Calculated properties

Formula  Space group  Case  Theory  Remark  Result
SiH3SiH2SiH2 adsorbed on Si-terminated C54-TiSi2(111) precovered with 3.9 (Cp) per nm²  -  1.82 nm² cell  rev-vdW-DF2  an adsorbed state may be short-lived; the layer has a lower arrangement that the search missed  shortest Si-Si bond length at the adsorbate/surface interface 2.29 Å; minimum adsorbate–surface Si–Ti distance 2.92 Å; minimum adsorbate–surface H–Ti distance 1.96 Å; longest Si–H bond in the adsorbed species 1.59 Å; maximum Si–Si bond distance in the adsorbate 2.37 Å
w-AlN  -  point defect Au(Al), net spin 2 μB at charge 0 and 1 μB at charge -1  HSE06 hybrid DFT  such energies were too low in their lab check  vertical optical emission energy, conduction band to defect, charge 0 before capture 3.05 eV; vertical photoionization energy for electron emission from charge state -1 4.14 eV; E_em^vert (h⁺ capture, initial q = -1) 1.46 eV; E_abs for hole photoemission to the valence band from q = 0 (vertical) 2.55 eV
gas-phase ion-pair formation e⁻ + Hf(NMe2)(OH) → Hf(OH)⁻ + NMe2⁺ (rearranged) + e⁻  -  -  r²SCAN-D4//ωB97X-D3(BJ)  not checked against measurements  minimum energy thermochemically required for the reaction at 0 K 9.43 eV
bare Rh(111)  -  ordered monolayer of the phosphonic acid C10H6F17O3P (R-PO(OH)2 → RPO3* + H2, R = 1H,1H,2H,2H-perfluorodecyl), 2.3 molecules per nm², 1 per cell  rev-vdW-DF2  this kind of calculation missed its lab check; such tilts were far too large  tilt angle of the tails relative to the surface normal 56 degrees
non-crystalline InGaZnO₄ formed by cooling at 270 kelvin per picosecond  -  20 O atoms (those within 4 Å of the defect) at an O vacancy with one H 4.6 Å away (charge +1; as H on metal; the missing O was bonded to 1 In and 3 Zn; the metals nearest to the vacant site are Zn at 1.9 Å, Zn at 2.3 Å, In at 2.6 Å, Zn at 2.9 Å and Ga at 3.2 Å)  r2SCAN meta-GGA  not checked against measurements; a learned potential made the glass; includes a lasting rearrangement of the glass; without the cell's charged background, about 0.2 eV higher per unit of positive charge  average defect-induced change in the initial-state O 1s binding energy of the same atoms -0.24 eV
monolayer MoS2 on a polar monolayer of α-In2Se3-type Al2Se3  -  2×2 on √3×√3 cells, rotated by 30°, the polar layer strained to fit, the polar layer's dipole towards MoS2, which lies on its fourfold side  rev-vdW-DF2  not checked against measurements; sensitive to the choice of valence shells  interlayer adhesion energy 16.48 meV/Å²; interlayer distance between facing atomic planes 3.400 Å
Al(CH₃)₃ on CH₃O-covered, Al-terminated Al₃Ta(110) (CH₃O coverage 8.6 nm⁻²)  -  1.4 nm² cell  RPBE//rev-vdW-DF2  the same calculation in rev-vdW-DF2 missed its lab check on clean surfaces; an adsorbed state may be short-lived; the layer has a lower arrangement that the search missed  E_ad (negative = bound) 0.22 eV
gaseous ZrCl(NH2)3  -  name: triamidochlorozirconium  binary-encounter-Bethe (BEB) theory on G0W0 levels//ωB97X-D3(BJ)  not checked against measurements  total cross section for ionization by electron impact at 10 eV 0.0583 Å²; total cross section for ionization by electron impact at 12 eV 0.971 Å²; total cross section for ionization by electron impact at 15 eV 3.35 Å²; total cross section for ionization by electron impact at 20 eV 7.23 Å²; total cross section for ionization by electron impact at 30 eV 12.3 Å²; total cross section for ionization by electron impact at 50 eV 16.3 Å²
antipolar orthorhombic (Pbca) HfO₂ doped with 6.25 cat.% Li, charge-compensated by oxygen vacancies on 4.69% of the O sites  -  stress-free, one quasi-random Hf30Li2O61 cell  r²SCAN+rVV10  -  average QTAIM atomic charge of Li 0.91 e; average QTAIM atomic charge of Hf 2.72 e; average QTAIM atomic charge of O -1.37 e
adsorbate-free Ir (111) facet  -  C atom (in C7H9Ru; bonded to H, 2 C and Ru; one of 4 alike) of the adsorbed product of the step Ru(EtCp)2 → Ru(EtCp)* + EtCp*, coverage 0.98 per nm²  r²SCAN ΔSCF on r²SCAN+rVV10 geometries  not checked against measurements; the product may have lower forms  core-level C 1s binding-energy shift (relative to C bonded to H, 2 C and Ru in gaseous Ru(EtCp)2, the lower in binding energy of 2 such, after adding the adsorbate-free surface's work function) 0.19 eV; initial-state part of the C 1s shift (relative to C bonded to H, 2 C and Ru in gaseous Ru(EtCp)2, the lower in binding energy of 2 such, after adding the adsorbate-free surface's work function) 2.23 eV; final-state (screening) part of the C 1s shift (relative to C bonded to H, 2 C and Ru in gaseous Ru(EtCp)2, the lower in binding energy of 2 such, after adding the adsorbate-free surface's work function) -2.04 eV
the aqueous cleavage of the Si-Si bond of SiF3-SiH(SiH3)2 (a cluster model of silicon) by OH⁻  -  3 further explicit waters, etchant at 1 mol/L, associative path  ωB97M-V/C-PCM//B3LYP-D4  this method missed its lab check  relative Gibbs energy of intermediate 1 (adduct, 25 °C, separated reactants = 0) -80.7 kJ mol⁻¹; ΔG(TS2, Si–Si cleavage) vs. separated reactants at 25 °C -30.8 kJ mol⁻¹; ΔG(IM2) relative to isolated reactants (bond cleaved, new group on central atom, T = 25 °C) -46.2 kJ mol⁻¹; Gibbs energy at 25 °C of the third reaction intermediate (bond broken, new group bonded to the center) minus that of the separated reactants -25.9 kJ mol⁻¹; product-complex free energy at 25 °C, referenced to the free reactants -173.6 kJ mol⁻¹
the transition state of the gas-phase abstraction Ru(acac)3 + H → Ru(CH3C(O)CHC(CH2)O)(acac)2 + H2  -  triplet path; acac: acetylacetonate  ωB97X-D3(BJ)  -  C-H distance (breaking bond) 1.31 Å; MBO of the breaking C–H bond 0.52; d(H–H) of the forming bond 0.97 Å; Mayer bond-order index for the developing H-H bond 0.47
amorphous In-Ga-Zn oxide (In:Ga:Zn = 1:3:6)  -  Zn atom (bonded to 4 O; 3.61 Å from the defect) at interstitial H (charge -1; as a hydroxyl; nearest metals Zn at 2.5 Å, Ga at 2.5 Å, Zn at 2.5 Å, Ga at 2.7 Å and Zn at 3.0 Å)  r2SCAN meta-GGA  such values missed their lab check; a learned potential made the glass; metals trap two of the electrons, and in HSE06 such forms are almost never as stable as charge +1; includes a lasting rearrangement of the glass  ⁶⁷Zn quadrupolar coupling constant C_Q -20.7 MHz; EFG asymmetry parameter η 0.49
reaction Ru(acac)2(CO)2* → Ru(acac)2(CO)* + CO* on Ru(10-15) precovered with 5.9 CO per nm²  -  1.69 nm² cell, acac: acetylacetonate  harmonic transition-state theory on rev-vdW-DF2  this method missed its lab check on clean surfaces' barriers; may be too fast, as any rise to the separated fragments isn't counted  log10 of the forward rate constant in s⁻¹ at 200 °C 12.3; log10 of the forward rate constant in s⁻¹ at 300 °C 12.4; log10 of the forward rate constant in s⁻¹ at 400 °C 12.4
(100) LiF  -  ligand transfer F* + Ga(NMe2)3 → NMe2* + GaF(NMe2)2, which hands NMe2 to a top Li atom (originally bonded to 5 F), 1.18 nm² cell  r²SCAN+rVV10  -  ΔZPE_ads (before reaction) -0.01 eV
monoclinic ZrO2  P21/c  Se on O's site, on the O site with 3 Zr neighbours at a mean 2.09 Å, net spin 0 μB at charge +8 and 1 μB at charge +7  r²SCAN + one-dimensional multiphonon theory with HSE06 coupling  it has rearranged away from the named sites; one charge is never the lowest (negative U); an unsure charge correction; other routes probably dominate; depends on where the coupling is taken; such values missed their lab check badly, and real capture can be far faster  direct NMP electron capture cross section, 300 K, charge state +8 2.1e-22 cm²
RuAl  Pm-3m  Sb migration by the vacancy mechanism, on Al's site, paired with a vacancy of Al  r2SCAN meta-GGA  not checked against measurements; a structure wasn't relaxed in its final electronic state; activation energies built on it missed their lab check  E_m (3D) 3.62 eV; highest saddle-point energy for solute jumps, relative to the most stable solute–vacancy pair 3.62 eV
interstitial C near the interface of nitrided SiO2 on the polar faces of 4H-SiC  -  5.6 Å into the amorphous SiO2 from interface 1, the Si face, (0001), of 4H-SiC against nitrided SiO2, bonded to 1 O + 1 Si at charge +2, bonded to 1 O + 2 Si at charge -1  HISS  one site in one model; includes a wider rearrangement of the stack; the same calculation in HSE06 missed its lab check  Hubbard U of the defect level, U_eff, with q = 0 as the middle charge state 3.41 eV
the aqueous cleavage of the In-O bond of InCl2(H2O)-OIn(OH)2(H2O) (a cluster model of In2O3) by HF2⁻  -  3 further explicit waters, etchant at 1 mol/L, a path on which the metal first binds the new group  ωB97M-V/SMD//B3LYP-D4  this method missed its lab check; the metal has fewer neighbors than in many solids, so may react far more easily than its film; the metal may hold too few waters; ωB97M-V's barriers on metals are below measured ones; forms with a further bridge, which can be much lower, were left out  Gibbs free energy barrier at 25 °C (largest rise from the reactants or any preceding minimum) 43.2 kJ mol⁻¹; per-bond log10 TST rate (rate in s⁻¹) for 1 M etchant at T = 25 °C 5.2
Al(CH₃CH(CH₂)CH₃)(EtCp)(ads) → Al(CH₃CH(CH₂)CH₃)(ads) + EtCp(ads) on IrAl(110) (mixed Al/Ir termination)  -  -  harmonic transition-state theory on RPBE//rev-vdW-DF2  an adsorbate's ring lies on the surface, and has nearly left its metal  log10 of the forward rate constant in s⁻¹ at 200 °C 12.0; log10 of the forward rate constant in s⁻¹ at 300 °C 12.3; log10 of the forward rate constant in s⁻¹ at 400 °C 12.5
Hf on Ga's site near the interface of amorphous Al2O3 on amorphous InGa3Zn2O8  -  0.2 Å into the amorphous InGa3Zn2O8 from interface 1, at a site bonded to 4 O  HSE06 hybrid DFT  one site in one model; shallow levels aren't counted  only stable charge state within the gap of amorphous InGa₃Zn₂O₈ 1 e
a Si dangling bond (backed by two Si and one O) near the interface of HfSiO4 on Si(001)  -  0.7 Å into the Si from interface 1, the upper (001) face of Si against HfSiO4, total charge 0, reaction: Si• + H2O → Si-OH + H  HSE06 hybrid DFT  one path at one site in one model; the start was held apart, and is no minimum; the released atom ends up bonded, not free; the path dips below its start; not checked against measurements  reaction energy, ΔE -0.69 eV
Fe(110) with a single adatom  -  reaction Fe(hfac)* → Fe(hfac)(g) at the added Fe atom (originally bonded to 4 Fe), 1.44 nm² cell  r²SCAN+rVV10  not checked against measurements; another spin state is close in energy  E_des of the etch product 5.22 eV
gas-phase dissociative electron attachment e⁻ + Mn(OH)(Me-amd) → Mn(Me-amd)⁻ + OH  -  Me-amd: N,N'-dimethylacetamidinato  PBE0-D3(BJ)//ωB97X-D3(BJ)  not checked against measurements  minimum energy thermochemically required for the reaction at 0 K 4.08 eV